First-principles data

P randomly substituted for Si in titanium disilicide (Fddd) (defect-to-lattice-site ratio 11.9:100, corresponding to 18% of the silicon positions) was studied in r²SCAN on PBEsol geometries, where its rough share of the projected density of states at the Fermi level (on Ti) equals 80 %, its rough share of the projected density of states at the Fermi level (on Si) equals 16 % and its rough share of the projected density of states at the Fermi level (on P) equals 4 %.
Vacancies created by randomly removing Al atoms in ruthenium aluminide (Pm-3m) (defect-to-lattice-site ratio 11.8:100, corresponding to 24% of the aluminum positions) was studied in r²SCAN on PBEsol geometries (remark: run without spin, though such a defect may be magnetic), where its rough share of the projected density of states at the Fermi level (on Ru) equals 100 % and its rough share of the projected density of states at the Fermi level (on Al) equals 0.0 %.
Within r²SCAN on PBEsol geometries, Cl randomly substituted for C in tungsten carbide (P-6m2) (defect-to-lattice-site ratio 5.9:100, corresponding to 12% of the carbon positions) is found to have a rough share of the projected density of states at the Fermi level (on W) of 96 %, a rough share of the projected density of states at the Fermi level (on C) of 3 % and a rough share of the projected density of states at the Fermi level (on Cl) of 1 %.
Randomly distributed C interstitials in nickel monoaluminide (Pm-3m) (concentration of 11.8 per 100 lattice sites, starting from the MLIP-selected site) was studied in r²SCAN on PBEsol geometries (remark: the interstitials may not be on their most stable site; many interstitials left their starting site; many defects may have changed form on relaxing; a cell changed shape, which a film might not allow), where its rough share of the projected density of states at the Fermi level (on Ni) equals 85 %, its rough share of the projected density of states at the Fermi level (on Al) equals 7 % and its rough share of the projected density of states at the Fermi level (on C) equals 8 %.
Within r²SCAN on PBEsol geometries, H randomly substituted for C in tantalum carbide (Fm-3m) (defect-to-lattice-site ratio 5.8:100, corresponding to 12% of the carbon positions) is found to have a rough share of the projected density of states at the Fermi level (on Ta) of 86 %, a rough share of the projected density of states at the Fermi level (on C) of 14 % and a rough share of the projected density of states at the Fermi level (on H) of 0.0 %.
Within r²SCAN on PBEsol geometries, randomly placed interstitial H atoms in NiSi (Pnma) (6.2 per 100 lattice sites) is found to have a rough share of the projected density of states at the Fermi level (on Ni) of 80 %, a rough share of the projected density of states at the Fermi level (on Si) of 20 % and a rough share of the projected density of states at the Fermi level (on H) of 0.0 %.
Within r²SCAN on PBEsol geometries, randomly placed Ti atoms on Si sites in TiSi (Pnma) (12.0 per 100 lattice sites, or 24% of the Si sites) (remark: run without spin, though such a defect may be magnetic; the lattice partly rebuilt itself on relaxing; a cell changed shape, which a film might not allow) is found to have a rough share of the projected density of states at the Fermi level (on Ti) of 98 % and a rough share of the projected density of states at the Fermi level (on Si) of 2 %.
Within GGA-PBEsol, Co randomly substituted for Si in cobalt monosilicide (P213) (12.0 per 100 lattice sites, i.e. 24% of the Si sublattice, ferromagnetic initialization) is found to have a rough share of the projected density of states at the Fermi level (on Co) of 98 % and a rough share of the projected density of states at the Fermi level (on Si) of 2 %.
Within r²SCAN on PBEsol geometries, P randomly substituted for Si in nickel disilicide (Fm-3m) (defect-to-lattice-site ratio 2.9:100, corresponding to 4% of the silicon positions) is found to have a rough share of the projected density of states at the Fermi level (on Ni) of 66 %, a rough share of the projected density of states at the Fermi level (on Si) of 32 % and a rough share of the projected density of states at the Fermi level (on P) of 2 %.
amorphous-phase Ti3Al (prepared by the melt-quenching technique) was studied in r²SCAN on PBEsol geometries (remark: a learned potential made the glass), where its rough share of the projected density of states at the Fermi level (on Ti) equals 99 % and its rough share of the projected density of states at the Fermi level (on Al) equals 1 %.
Li randomly substituted for Al in lithium aluminide (Fd-3m) (defect-to-lattice-site ratio 6.2:100, corresponding to 12% of the aluminum positions) was studied in r²SCAN on PBEsol geometries, where its rough share of the projected density of states at the Fermi level (on Li) equals 37 % and its rough share of the projected density of states at the Fermi level (on Al) equals 63 %.
Within r²SCAN on PBEsol geometries, Rh randomly substituted for Si in rhodium silicide (P213) (defect-to-lattice-site ratio 6.2:100, corresponding to 12% of the silicon positions) is found to have a rough share of the projected density of states at the Fermi level (on Si) of 8 % and a rough share of the projected density of states at the Fermi level (on Rh) of 92 %.